Computed values

formula & symmetry & method & remark & electron effective mass [electron masses] \\
\hline
tetragonal ordered BaSe$_{0.8}$Te$_{0.2}$ & I4/m, tetragonal & r2SCAN+rVV10 & doubtful & 0.41 \\
rhombohedral Te$_{3}$Se$_{5}$O$_{18}$ & R3, rhombohedral & LDA & - & 3.78 \\
triclinic ZnAg$_{2}$GeTe$_{2}$Se$_{2}$ & P1, triclinic & vdW-DF-C09 & - & 0.09 \\
tetragonal ScLaO$_{2}$Te & I4mm, tetragonal & PBEsol & - & 1.39 \\
CaTaNO2 & P4mm & PBEsol & - & 0.52 \\
rhombohedral SnPbAg$_{2}$Cl$_{6}$ & R3, rhombohedral & r2SCAN & - & 1.04 \\
tetragonal ordered LiGa$_{0.5}$Al$_{0.5}$O$_{2}$ & I-4, tetragonal & r2SCAN & - & 0.45 \\
YPdP & F-43m & HSE06 & - & 0.41 \\
rhombohedral KCsS & R-3m, rhombohedral & PBEsol+D3(BJ) & - & 0.35 \\
tetragonal Na$_{2}$Ca$_{2}$SbBi & P4mm, tetragonal & PBEsol & - & 0.43 \\
trigonal AlGa$_{4}$ScAs$_{6}$ & P3m1, trigonal & PBEsol & doubtful & 0.07 \\
tetragonal Cs$_{2}$SbOCl$_{5}$ & I4mm, tetragonal & r2SCAN & - & 0.73 \\
cubic CsPN$_{2}$ & Fd-3m, cubic & LDA & - & 0.43 \\
CsRbN3I & P4212 & r2SCAN & - & 0.73 \\
monoclinic InBr$_{2}$I & C2/m, monoclinic & TASK & - & 0.52 \\
monoclinic GaBa$_{2}$K$_{2}$BO$_{6}$ & Cm, monoclinic & SCAN & - & 0.60 \\